First-principles data

Compound; measured; Functional; low-frequency dielectric constant
cubic perovskite LiBaF₃; static permittivity = 11.71 (cubic); DFT-LDA; 13